DFT results

Within scalar-relativistic r²SCAN, an isolated pair of neutral Al and Se atoms (lowest electronic state found) is found to have an energy of the second-lowest electron configuration found relative to the lowest at r = 0.25 Å of 0.94 eV, an energy of the second-lowest electron configuration found relative to the lowest at r = 0.3 Å of 0.05 eV, an energy of the second-lowest electron configuration found relative to the lowest at r = 0.35 Å of 0.04 eV, an energy of the second-lowest electron configuration found relative to the lowest at r = 0.4 Å of 0.38 eV, an energy of the second-lowest electron configuration found relative to the lowest at r = 0.45 Å of 0.05 eV and an energy of the second-lowest electron configuration found relative to the lowest at r = 0.5 Å of 0.18 eV.
the aqueous Si(CH2SiH3)2F-CH2SiH3 + H3O⁺ acid hydrolysis reaction (Si–C cleavage, cluster model of SiC or SiCO) (3 further explicit waters, etchant at 1 mol/L, direct path with no adduct) was studied in r²SCAN-D4/SMD//B3LYP-D4 (remark: this method missed its lab check; probably too high, as the hydronium must stay beside the bond), where its maximum Gibbs energy rise from the reactants or any minimum to a later transition state at 25 °C equals 162.3 kJ mol⁻¹ and its log10 of the Eyring rate constant per bond (s⁻¹) at 25 °C and 1 M etchant equals -15.6.
Within r²SCAN-D4//ωB97X-D3(BJ), Ru(dmbd)(CO)2(g) + CH4(g) → RuH(dmbd)(CH3)(CO)2(g) (oxidative addition) (dmbd: 2,3-dimethylbutadiene) (remark: the same calculation in ωB97M-V missed its lab check on activation energies) is found to have a relative enthalpy ΔH of the singlet TS in step 1 of 2 at 298 K (separated reactants as zero) of 36.2 kJ mol⁻¹.
The Sn_{Ta} defect in cubic Ta in No. 229 was studied in LAK + defect scattering theory, where its residual resistivity per atomic percent in the dilute limit equals 7.80 μΩ cm per at.%.
Within PBEsol + transition-state theory with r²SCAN vibrations, tetragonal Hf2Si in No. 140 (0.2 at.% excess Hf) (remark: the same calculation in r2SCAN missed its lab check on diffusion in compounds; a lower path may exist) is found to have an activation energy for net-transport (non-tracer) diffusion of Hf in the basal plane at 300 °C of 5.70 eV, a lg(D⊥c/(cm²/s)) of Hf, net-transport non-tracer diffusivity, T = 100 °C of -79.4, a lg(D⊥c/(cm²/s)) of Hf, net-transport non-tracer diffusivity, T = 300 °C of -52.5 and a lg(D⊥c/(cm²/s)) of Hf, net-transport non-tracer diffusivity, T = 400 °C of -45.1.
Within rev-vdW-DF2//r²SCAN+rVV10, MoCl5 adsorbed on a full inhibitor layer of HCOOH (bound by HCOOH → CHO2* + ½ H2; 7.4 per nm²), less one molecule per cell, on bare W(110) slab (1.48 nm² cell) (remark: not checked against measurements) is found to have an energy of molecular adsorption, with negative values meaning bound of -1.76 eV.
The removal of one surface atom as NH3(g) on HCl-dosed β-Si3N4(0001) with 6.0 nm⁻² NH2 and 6.0 nm⁻² NH, at HCl coverage 2.7 nm⁻² (1.50 nm² cell) was studied in HSE06//r²SCAN+rVV10 (remark: not checked against measurements; an upper bound), where its removal energy at the easiest site found, with any ligands taken from the surface equals 1.00 eV.
atomic Sc adsorbed on Sc/Si-terminated ScSi(010) (axes c < a < b) was studied in rev-vdW-DF2 (remark: the program warned about an electronic state), where its nearest-neighbour Sc_ads–Si_surf distance equals 2.57 angstrom and its shortest Sc_ads–Sc_surf distance equals 3.31 angstrom.